Within DFT (PBE), a nanosheet of gallium monoselenide (strained -0.8% along both in-plane axes) is found to have an IP of 5.8 eV. A nanosheet of ordered Sn0.5Ge0.5Se was studied in r2SCAN meta-GGA (remark: doubtful), where its IP equals 4.9 eV. A nanosheet of TiSTe (strained +2% along both in-plane axes) was studied in r2SCAN meta-GGA (remark: doubtful), where its IP equals 5.1 eV. Within HSE06@PBE, a nanosheet of ordered BiBr0.5I0.5Cl2 (strained +0.5% along both in-plane axes) (remark: doubtful) is found to have an IP of 7.8 eV. Within rVV10, a nanosheet of CaSn3O4 (lattice fixed to that of PbSn3O4) (remark: doubtful) is found to have an IP of 5.3 eV. A nanosheet of CaH2O2 (lattice fixed to that of CdH2O2) was studied in LDA+U, where its IP equals 5.1 eV. Within r2SCAN meta-GGA, a sheet of Hf2TiSnS8 (+3.2% biaxial strain in its plane) is found to have an IP of 6.8 eV. Within revPBE+D3, a nanosheet of CaCdCl4 (uniaxially strained in-plane by +3%, normal to a shortest lattice vector, remaining dimensions unchanged) is found to have an IP of 8.1 eV.